La2O4Pb (Cmcm) by PBEsol+D3 => directionally averaged hole effective mass (harmonic mean) 1.115 m₀
Ag8In3Sn (R3m) by HSE06 hybrid DFT => mean atomic volume 20.5 Å³ per atom
AsCoNi (F-43m) by PBEsol+DMFT => largest long-lived d-shell local moment in the paramagnetic state 0.226 μ_B, largest instantaneous d-shell magnetic moment 1.428 μ_B, quasi-particle mass in units of the bare band mass 1.430
SiTi5 (P-62m), P = 5 GPa by LAK => calculated electronic band gap 0.00 eV
Pb2HgSnTe4 (P2/m) by DFT (PBEsol) => electronic DOS in a window of about ±0.2 eV centered on the Fermi energy 0.255 states/eV per atom, arithmetic mean of the Voigt and Reuss shear moduli 15.86 GPa, Hill-averaged Young's modulus 42.80 GPa, Poisson's ratio (Hill) 0.349, longitudinal wave speed c_L in a polycrystal 2.875 km s⁻¹, transverse elastic wave velocity in the polycrystal 1.383 km s⁻¹
SbTa5 (P-62m) by DFT (PBEsol) => calculated electronic band gap 0.00 eV
CO2Sn6 (P-31m) by DFT (PBEsol) => mean atomic volume 19.8 Å³ per atom
Ce2S2Te (I4/mmm) by r²SCAN+SOC => total magnetic moment per atom 0.39 μB/atom
Ga3InLa4Zn4 (Pm) by PET-OMat-S (machine-learned potential) => formation enthalpy -0.53 eV atom⁻¹
Hf4Mn (Ibam) by DFT (PBEsol) => formation enthalpy 0.02 eV atom⁻¹
AgTe2Zn (Amm2) by DFT-LDA => calculated electronic band gap 0.00 eV
Y2RuCo3 (R-3m) by MS2 (remark: doubtful) => formation enthalpy -0.24 eV atom⁻¹